crystal & case & method & remark & electronic reaction energy [eV] & reaction free energy with each gas at 1 bar (200 °C) [eV] & reaction free energy with each gas at 1 bar (300 °C) [eV] & reaction free energy with each gas at 1 bar (400 °C) [eV] \\
\hline
reaction Cu(hfac)2(g) + 3 Al(C2H5)3(g) → CuAl(s) + 2 Al(C2H5)2(hfac)(g) + 5 C2H4(g) + 5/2 H2(g) & hfac: hexafluoroacetylacetonate & rev-vdW-DF2 & this method missed its lab check, putting depositions too far uphill & -1.00 & -4.82 & -5.49 & -6.14 \\
overall Pt(s) deposition reaction from PtF$_6$(g) and 2 NH$_3$(g), releasing N$_2$(g) and 6 HF(g) & - & rev-vdW-DF2 & this method missed its lab check, putting depositions too far uphill & -6.89 & -9.72 & -10.26 & -10.81 \\